Calculated properties

| Formula | Symmetry | System | Theory | Remark | Highest phonon wavenumber at q = 0 (without LO–TO splitting) [cm-1] |
|---|---|---|---|---|---|
| In5Ga2Sb3As4 | No. 160 | uniaxial strain ∥ [0001]: -3.6% | CHGNet 0.3.0 (machine-learned potential) | without LO-TO splitting | 171 |
| MgAg2Al2 | C2/m | at 1.5 GPa | HSE06 | without LO-TO splitting | 334 |
| KLu2FeSe6 | No. 148 | - | PBEsol | without LO-TO splitting | 205 |
| BaCuAgGeS3Se | P1 | on the lattice of SrCuAgGeS3Se | HSE06 | without LO-TO splitting | 412 |
| LaGaF6 | No. 148 | - | SevenNet-l3i5 (machine-learned potential) | doubtful; without LO-TO splitting | 613 |
| KRhS2 | P-3m1 | - | PET-MAD-S 1.6 (machine-learned potential) | without LO-TO splitting | 319 |
| ScCuIn | No. 194 | - | PBEsol | without LO-TO splitting | 260 |
| Zr6Si2Al | P-62m | - | PET-OMAD-S (machine-learned potential) | without LO-TO splitting | 392 |
| Pd3Zn2Al | No. 65 | in the Cu3Zn2Al lattice | r2SCAN | without LO-TO splitting | 351 |
| CaIn2TiO6 | R3 | at 6 GPa | r2SCAN | without LO-TO splitting | 672 |
| InB4N3As2 | R3m | - | MACE-MPA-0 (machine-learned potential) | doubtful: it relaxed to a cell whose proportions differ from the given one's by over 8%; without LO-TO splitting | 1019 |
| Sr2HfO3F2 | No. 129 | - | PBEsol | without LO-TO splitting | 741 |
| WRh2Cu | No. 47 | - | PET-MAD-S 1.6 (machine-learned potential) | without LO-TO splitting | 224 |
| Ir3InAl2 | P4/mmm | - | HSE06 | without LO-TO splitting | 430 |
| InNbCu4 | No. 216 | - | MACE-MPA-0 (machine-learned potential) | without LO-TO splitting | 291 |
| L12 TiPd3 | - | (111) biaxial strain, ε = +0.75% | PBEsol | without LO-TO splitting | 218 |